compound & system & method & remark & core-level Al 2p3/2 binding energy (from the vacuum level of the adsorbate-free surface, calibrated to one measured line) [eV] \\
\hline
amorphous Al2O3 with 7.2 F per nm² & surface Al atom (bonded to F and 4 O, and to F of the adsorbate; 1.6 Å below the adsorbate-free surface's top heavy atom) beside intact adsorbed ClF3, coverage 0.90 per nm² & PBEsol ΔSCF on r²SCAN+rVV10 geometries & its lab check passed, but had no case like this; one small patch, and a learned potential made the glass; the surface is metastable, as it has a lower form; partly dissociated, with a bond stretched by over 18%; its calibration, in a metal, may not carry over; a bond of the surface opens & 81.49 \\